Simulation summary

## the gas-phase insertion SiHCl3 + GeH2 → GeH2ClSiHCl2
CCSD(T)//ωB97X-D3(BJ) results
ΔH of reaction at 298 K: -144.5 kJ mol⁻¹

## the gas-phase reaction Ru(C2H5)Cp(CO)2 + SiF(OH)(OSiH3)2 → Ru(OSiF(OSiH3)2)Cp(CO)2 + C2H6, second reactant: a molecular model of a silanol beside a fluoride; surface modeled: silica
ωB97M-V//ωB97X-D3(BJ) results
remark: not checked against measurements
ΔH of reaction at 298 K: -36.8 kJ mol⁻¹
reaction Gibbs free energy (T = 100 °C, p = 1 bar): -15.8 kJ mol⁻¹
reaction Gibbs free energy (T = 200 °C, p = 1 bar): -9.7 kJ mol⁻¹
reaction Gibbs free energy (T = 300 °C, p = 1 bar): -3.4 kJ mol⁻¹
reaction Gibbs free energy (T = 400 °C, p = 1 bar): 3.1 kJ mol⁻¹

## gas-phase oxidative addition of HF to RhCl3 to form RhHCl3F
ωB97M-V//ωB97X-D3(BJ) results
remark: this method missed its lab check on transition metals' reaction enthalpies; a ground state's spin is unsure; a species has a lower, rearranged form
ΔH of reaction at 298 K: 149.4 kJ mol⁻¹
reaction Gibbs free energy (T = 100 °C, p = 1 bar): 195.3 kJ mol⁻¹
reaction Gibbs free energy (T = 200 °C, p = 1 bar): 207.3 kJ mol⁻¹
reaction Gibbs free energy (T = 300 °C, p = 1 bar): 219.0 kJ mol⁻¹
reaction Gibbs free energy (T = 400 °C, p = 1 bar): 230.6 kJ mol⁻¹

## the gas-phase silylation MoI4 + SiH2Cl2 → Mo(SiHCl2)I3 + HI
PBE0-D3(BJ)//ωB97X-D3(BJ) results
remark: not checked against measurements
ΔH of reaction at 298 K: 86.8 kJ mol⁻¹

## gas-phase ligand exchange TiH(CH3)Cp2 + SiH4 → TiH2Cp2 + SiH3CH3
ωB97M-V//ωB97X-D3(BJ) results
remark: not checked against measurements
ΔH of reaction at 298 K: -28.5 kJ mol⁻¹
reaction Gibbs free energy (T = 100 °C, p = 1 bar): -31.6 kJ mol⁻¹
reaction Gibbs free energy (T = 200 °C, p = 1 bar): -32.4 kJ mol⁻¹
reaction Gibbs free energy (T = 300 °C, p = 1 bar): -33.1 kJ mol⁻¹
reaction Gibbs free energy (T = 400 °C, p = 1 bar): -33.8 kJ mol⁻¹

## gas-phase conversion of Hf(NH2)3I to Hf(NH2)4 via protonolysis by NH3 with release of HI
r²SCAN-D4//ωB97X-D3(BJ) results
remark: the same calculation in ωB97M-V missed its lab check on transition metals' reaction enthalpies
ΔH of reaction at 298 K: 101.5 kJ mol⁻¹

## the gas-phase ligand exchange Mo((CH3)3CN)2(N(CH3)2)2 + AlH3 → MoH((CH3)3CN)2(N(CH3)2) + AlH2(N(CH3)2)
r²SCAN-D4//ωB97X-D3(BJ) results
remark: not checked against measurements
ΔH of reaction at 298 K: -40.8 kJ mol⁻¹

## the gas-phase protolysis Rh(CH3O)F5 + CH3OH → Rh(CH3O)2F4 + HF
ωB97M-V//ωB97X-D3(BJ) results
remark: this method missed its lab check on transition metals' reaction enthalpies; spin-contaminated; a ground state's spin is unsure
ΔH of reaction at 298 K: -122.6 kJ mol⁻¹
reaction Gibbs free energy (T = 100 °C, p = 1 bar): -111.6 kJ mol⁻¹
reaction Gibbs free energy (T = 200 °C, p = 1 bar): -109.0 kJ mol⁻¹
reaction Gibbs free energy (T = 300 °C, p = 1 bar): -106.6 kJ mol⁻¹
reaction Gibbs free energy (T = 400 °C, p = 1 bar): -104.4 kJ mol⁻¹